{"formula": "α-cristobalite SiO2(101) with 4.9 single silanols per nm²", "case": "band of the Si-O stretch of OH bonded to Si (mixed with the bend of OH bonded to Si; the lower in wavenumber of 2 such; one mode per cell) at the reacting site before the step O-HfCl2(OH)* + H2O → O-HfCl(OH)2* + HCl (earlier: HfCl4 binds at O-H and loses Cl as HCl, then H2O replaces the grafted group's Cl with OH, releasing HCl), 1.6 nm² cell", "xc": "GGA-PBEsol", "remark": "not checked against measurements; rough, from few k-points", "infrared intensity per cell, sum of the two in-plane polarizations [km/mol]": 43}